Simulation summary

Q: What does DFT (r2SCAN) give for the Lomer edge dislocation in BAs (F-43m) (Burgers vector 1/2⟨110⟩, line along ⟨110⟩, glide plane (001), core structure: 5/7 ring, dipole array with cores 16 Å apart) (remark: not checked against measurements; the crystal between the cell's cores is strongly sheared)?
A: The lower end of the bond-angle range at the As core is 94 °, the widest bond angle at the arsenic core is 126 °, the minimum Voronoi atomic volume deviation from the bulk value in the As dislocation core is -11.4 % and the max[(V$_{Voronoi}$ − V$_{bulk}$)/V$_{bulk}$] over atoms at the As core is 28.5 %.

Task: estimate the DFT (r2SCAN) result for the Frank partial of vacancy type in InP (F-43m) (Burgers vector 1/3⟨111⟩, line along ⟨110⟩, fault plane (111), lowest core structure found, dipole array with cores 18 Å apart) (remark: not checked against measurements).
Answer: lower end of the bond-angle range at the In core 90 °, widest bond angle at the indium core 146 °, minimum Voronoi atomic volume deviation from the bulk value in the In dislocation core -6.0 % and max[(V$_{Voronoi}$ − V$_{bulk}$)/V$_{bulk}$] over atoms at the In core 23.2 %

Task: estimate the DFT (r2SCAN) result for the perfect 0° (screw) dislocation in GaSb (F$\bar{4}$3m) (Burgers vector 1/2⟨110⟩, line along ⟨110⟩, core structure: shuffle set, in the middle of a six-membered ring, dipole array with cores 21 Å apart) (remark: not checked against measurements).
Answer: lower end of the bond-angle range in the core region 90 °, upper limit of the bond-angle range at the core 131 °, (ΔV/V$_{bulk}$)_min of the atomic Voronoi cells at the core -1.9 % and upper limit of the per-atom Voronoi volume change with respect to the perfect crystal, core region 1.4 %

Q: What does DFT (r2SCAN) give for the basal Shockley partial with an angle of 30° between its Burgers vector and line direction in AlN (P6$_3$mc) (Burgers vector 1/3⟨1-100⟩, line along ⟨11-20⟩, glide plane (0001), core structure: shuffle set, without the glide set's core column, dipole array with cores 14 Å apart) (remark: not checked against measurements)?
A: The lower end of the bond-angle range at the N core is 97 °, the widest bond angle at the nitrogen core is 124 °, the minimum Voronoi atomic volume deviation from the bulk value in the N dislocation core is -2.5 % and the max[(V$_{Voronoi}$ − V$_{bulk}$)/V$_{bulk}$] over atoms at the N core is 38.5 %.

Task: estimate the DFT (r2SCAN) result for the perfect 60° dislocation in ZnSe (F-43m) (Burgers vector 1/2⟨110⟩, line along ⟨110⟩, glide plane (111), core structure: glide set, with a 5/7 ring and a single period, dipole array with cores 20 Å apart) (remark: not checked against measurements).
Answer: lower end of the bond-angle range at the Zn core 92 °, widest bond angle at the zinc core 148 °, minimum Voronoi atomic volume deviation from the bulk value in the Zn dislocation core -5.8 % and max[(V$_{Voronoi}$ − V$_{bulk}$)/V$_{bulk}$] over atoms at the Zn core 15.6 %

Q: What does DFT (r2SCAN) give for the basal Shockley partial with an angle of 90° between its Burgers vector and line direction in InN (P6$_3$mc) (Burgers vector 1/3⟨1-100⟩, line along ⟨11-20⟩, glide plane (0001), core structure: glide set, with the double-period reconstruction, dipole array with cores 17 Å apart) (remark: not checked against measurements; the cell has little or no gap, so it may not be converged)?
A: The lower end of the bond-angle range at the In core is 90 ° and the widest bond angle at the indium core is 144 °.

Q: What does DFT (r2SCAN) give for the interstitial Frank partial in BP (F$\bar{4}$3m) (Burgers vector b = 1/3⟨111⟩, dislocation line ∥ ⟨110⟩, stacking fault plane (111), most stable core found, periodic dipole array, core–core distance 16 Å) (remark: not checked against measurements; the cell has little or no gap, so it may not be converged)?
A: The lower end of the bond-angle range at the P core is 80 ° and the widest bond angle at the phosphorus core is 144 °.

Q: What does DFT (r2SCAN) give for the threading mixed (a+c) dislocation in GaN (P63mc) (Burgers vector 1/3⟨11-23⟩, line along [0001], glide plane (1-100), lowest core structure found, dipole array with cores 17 Å apart) (remark: not checked against measurements; microscopy shows another core structure)?
A: The lower end of the bond-angle range in the core region is 81 ° and the upper limit of the bond-angle range at the core is 143 °.

Q: What does DFT (r2SCAN) give for the basal 90° Shockley partial in SiC (P63mc) (4H polytype, Burgers vector 1/3⟨1-100⟩, line along ⟨11-20⟩, glide plane (0001), core structure: glide set, with the single-period reconstruction, dipole array with cores 19 Å apart) (remark: not checked against measurements)?
A: The lower end of the bond-angle range at the Si core is 95 °, the widest bond angle at the silicon core is 134 °, the minimum Voronoi atomic volume deviation from the bulk value in the Si dislocation core is -5.6 % and the max[(V$_{Voronoi}$ − V$_{bulk}$)/V$_{bulk}$] over atoms at the Si core is 13.2 %.